Calculated properties

PbRuO3 (Pnma) (at 8 GPa) was studied in DFT-PBEsol, where its density equals 10.20 g/cm³, its mean distance to the nearest neighbour equals 2.059 Å and its change in volume equals -3.909 %.

KU2Te6 (No. 71) (+0.75% uniaxial strain along [001]) was studied in DFT-PBEsol, where its density of states within about 0.2 eV of the Fermi level equals 1.677 states/eV per atom, its spin polarisation near the Fermi level equals 92.40 %, its largest spin moment on one atom equals 1.917 μB, its energy relative to the unstrained cell equals 0.168 meV/atom and its uniaxial stress, positive in tension equals 0.209 GPa.